First-principles data

Compound, Symmetry, experimental value, Method, Result
ordered Ba0.5Sr0.5O, R-3m, -, HSE, calculated smallest direct gap 4.00 eV
Cu4K2Si3Te9, Im-3, -, HSE, calculated smallest direct gap 0.67 eV
BiNiO21Pb6Si6Tl, P-1, -, HSE, calculated smallest direct gap 4.07 eV
Ca2TaNbO4F2, Pma2, -, HSE, calculated smallest direct gap 2.23 eV
CeCmO4, I4_1/amd, -, HSE, calculated smallest direct gap 1.51 eV
Al3KP4Sn, P6_3mc, -, HSE, calculated smallest direct gap 2.11 eV
tolbachite (copper(II) chloride), -, -, HSE, calculated smallest direct gap 2.90 eV
BaEuF4, R-3m, -, HSE, calculated smallest direct gap 2.65 eV
HfO8TiZr2, P-1, -, HSE, calculated smallest direct gap 4.43 eV
B9In4Se9, P-1, -, HSE, calculated smallest direct gap 1.75 eV
cinnabar mercury telluride, -, HgTe (F-43m): band gap = 0.0 eV (300 K), r2SCAN+D4, calculated smallest direct gap 0.97 eV
ZrTiTa4O8N4, P-1, -, r2SCANh, calculated smallest direct gap 3.56 eV; calculated Eg (with SOC) 3.37 eV; density 9.08 g/cm³; formation energy ΔEcp relative to the most competing phases 43 meV/atom
Ga3N5Sr3, P-1, "density = 5.322 g/cm³ (triclinic, X-ray density)", HSE, calculated smallest direct gap 2.58 eV; calculated Eg (with SOC) 2.58 eV; density 5.35 g/cm³; formation energy ΔEcp relative to the most competing phases -1 meV/atom
ThMgAsN, P4/nmm, -, HSEsol, calculated smallest direct gap 1.66 eV; density 7.34 g/cm³; formation energy ΔEcp relative to the most competing phases -58 meV/atom
PtGeS, P213, -, HSE, calculated smallest direct gap 1.94 eV
Cs2MgHg2Te4, I222, -, HSE, calculated smallest direct gap 2.00 eV; calculated Eg (with SOC) 1.77 eV
barium iodate, Cc, -, r2SCAN+rVV10, calculated smallest direct gap 4.09 eV
Cl8InP, I-4, -, HSE, calculated smallest direct gap 4.60 eV
CdCu2Se2SiTe2, Fmm2, -, HSE, calculated smallest direct gap 1.18 eV; calculated Eg (with SOC) 1.05 eV
Ir2WO6, P42/mnm, -, r2SCAN+U, calculated smallest direct gap 0.06 eV
AlCu3I2Te2, P-4m2, -, r²SCAN, calculated smallest direct gap 1.20 eV
beta-tin monosulfide, Cmcm, "SnS (Pnma): density = 5.08 g/cm³ (288 to 298 K); SnS (α, orthorhombic): smallest direct gap = 1.3 eV", HSE06+D3, calculated smallest direct gap 0.96 eV; density 5.54 g/cm³; formation energy ΔEcp relative to the most competing phases 17 meV/atom
Cl6GeHf, R3, -, HSE, calculated smallest direct gap 4.48 eV
BeGd6I12, R-3, -, HSE, calculated smallest direct gap 1.04 eV